Computed values

With DFT-HSE06, we obtain for NiSnTe in Pmn21 a bandgap calculated with spin–orbit coupling (SOC) of 0.00 eV.